Calculated properties

1. AgF$_{8}$Li$_{2}$Tc in #65: HSE06 hybrid DFT computed smallest direct gap 2.21 eV
2. FeNa$_{2}$Se$_{2}$ in #72: HSE06 hybrid DFT computed smallest direct gap 2.12 eV
3. O$_{6}$SrV$_{2}$ in #15: HSE06 hybrid DFT computed smallest direct gap 4.85 eV, computed SOC-corrected band gap 4.79 eV
4. C$_{5}$H$_{12}$ClNO in #14: HSE06 hybrid DFT computed smallest direct gap 5.93 eV, computed SOC-corrected band gap 5.93 eV